| crystal | space group | system | method | remark | isotropic ¹¹⁵In hyperfine coupling a [MHz] | axial ¹¹⁵In hyperfine coupling b (A∥ = a + 2b) [MHz] |
|---|---|---|---|---|---|---|
| bixbyite In2O3 | Ia-3 | Mg on In's site next to Mo on In's site, charge +1, spin 1/2, on the In site with 6 O at a mean 2.18 Å and the In site with 6 O at a mean 2.19 Å, about C1 symmetry, nucleus: In with 6 O at 2.12 to 2.29 Å, 3.34 Å from the atom with the most spin | HSE06 | the isotropic part lacks core polarization | 236 | 5.67 |
| cubic indium(III) phosphide | F-43m, #216 | sulfur incorporated on the phosphorus sublattice adjacent to an indium vacancy (SP–VIn), charge 0, spin 1, about Cs symmetry, nucleus: In with 4 P at 2.54 to 2.56 Å, 2.55 Å from the atom with the most spin, mean of 2 alike | HSE06 | the ground state is unsure; the isotropic part lacks core polarization | -54.5 | -1.12 |